DFT-r2SCAN gives CoNiAs₂ (P3̄m1) a 450 nm reflectance of 39 %, a 550 nm reflectance of 53 %, a 633 nm reflectance of 58 % and a 650 nm reflectance of 59 %.